First-principles data

According to r²SCAN ΔSCF on r²SCAN+rVV10 geometries, a surface Ti atom (bonded to 8 Si, and to Cl of the adsorbate; 0.1 Å above the adsorbate-free surface's top heavy atom; one of 2 alike) beside reacted SiH2Cl2 (split into SiH2 (on Si and Ti) and 2 × Cl (on Ti)) on clean C54-TiSi2(001) (surface concentration Γ = 0.64 nm⁻²) (remark: its lab check passed, but had no case like this; the thin slab distorts; the surface is metastable, as it has a lower form; other products may be lower) has a binding energy offset of the titanium 2p3/2 photoemission peak from the substrate's own peak of 0.89 eV, an initial-state contribution to the Ti 2p3/2 core-level shift relative to the substrate peak of 1.14 eV and a final-state contribution to the Ti 2p3/2 core-level shift relative to the substrate peak of -0.25 eV.

According to PBEsol ΔSCF on r²SCAN+rVV10 geometries, a surface Ti atom (bonded to 5 N, and to N of the adsorbate; 0.1 Å below the adsorbate-free surface's top heavy atom) beside intact adsorbed HNMe2 on bare TiN (100) substrate (surface concentration Γ = 0.86 nm⁻²) (remark: its lab check passed, but had no case like this) has a binding energy offset of the titanium 2p3/2 photoemission peak from the substrate's own peak of 0.13 eV.

According to HSE06 ΔSCF on r²SCAN+rVV10 geometries, a Ti atom (in Cl2Ti; bonded to 2 Cl, and to 2 O of the surface) of the adsorbed product of the step O-H* + O-TiCl3* → (O)2TiCl2* + HCl (earlier: TiCl4 binds at O-H and loses Cl as HCl) on hydroxylated anatase TiO2(001) slab with 4.7 terminally bound OH per nm² of surface (surface concentration Γ = 0.78 nm⁻²) (remark: not checked against measurements; the real surface's full reconstruction is left out; the product may have lower forms; less sure for a transition metal in a compound) has a Ti 2p3/2 BE shift from Ti with 4 bonded Cl neighbors in TiCl4 vapor of -1.69 eV.